Calculations on In2GaAlO6 (space group Cm) with LAK (remark: doubtful: it includes the strain energy of another functional's geometry) yield an E_mix (ref. Ga3AlO6 and In3AlO6, both Cm) of 23.51 meV/atom.